{"formula": "Na2GeBr4", "sg": "Cmmm, #65", "xc": "MACE-MPA-0 (machine-learned potential)", "incompressibility [GPa]": 15}